* Pd7Se4(010)/AlP(100) stack: r2SCAN+rVV10 (remark: this method failed a lab check: work of separation) interface separation energy 2.24 J m⁻²
* Fm-3m TbAs(100) on F-43m BN(100): r2SCAN+rVV10 (remark: this method failed a lab check: work of separation) interface separation energy 1.11 J m⁻²